hBN with C on B(-1,0) B(1,2) N(0,1) N(1,1) and O on N(-1,1) and Be on B(-1,1) at (+1, 0)% strain / ΔSCF with r2SCAN (spin-purified singlet) / ZPL position 2.549 eV
ClV (q = +1) in zinc-blende SiC under applied strain components of +2%, 0% and −2% / r2SCAN / ZPL position 0.8921 eV / total Huang–Rhys factor S 3.22 / radiative decay time 104 ns
OV⁰ with C at a back site in 3C-SiC strained by (−1%, −1%, +1%) / ΔSCF r2SCAN / ZPL position 1.183 eV
NV⁻ center in diamond under (−0.4, −0.4, 0)% strain / ΔSCF r2SCAN / ZPL position 1.904 eV